Calculated properties

At the r2SCAN+rVV10 level, the reaction O-B(OEt)2* + H2O → O-B(OH)(OEt)* + EtOH (co-reactant's ligand exchange; following O-H* + B(OEt)3 → O-B(OEt)2* + EtOH; the grafted B is bonded to one O of the surface) on SiO₂(101) (α-cristobalite, 4.9 single silanols/nm²) (1.63 nm² cell) (remark: not checked against measurements) shows a ΔE_ads of the pre-reaction complex (negative when bound) of -0.74 eV, a final-state energy with the by-product desorbed, referenced to the isolated reactants of 0.31 eV, a final-state energy with the by-product desorbed, referenced to the isolated reactants (best site found) of 0.08 eV, an energy change on going from infinitely separated reactants to surface-bound products, before any desorb of -0.60 eV and an energy change on desorption of the product molecule (adsorbed → gas) of 0.91 eV.